First-principles data

r2SCAN+rVV10 gives the band of the bend of OH bonded to Hf and O (mixed with the torsion of OH bonded to Si; bend of OH bonded to Hf and Si; the lower in wavenumber of 2 such; 2 modes per cell) at the reacting site after the step O-HfCl3* + H2O2 → O-HfCl2(OOH)* + HCl (earlier: HfCl4 binds at O-H and loses Cl as HCl) on SiO2(101) (α-cristobalite, 4.9 single silanols/nm²) (cell covering 1.6 square nanometres) (remark: such values missed their lab check in r2SCAN+rVV10; the product may have lower forms; less sure, as it couples to atoms that were held) a harmonic wavenumber of the band's lowest mode of 617 cm-1 and a harmonic wavenumber of the band's highest mode of 631 cm-1.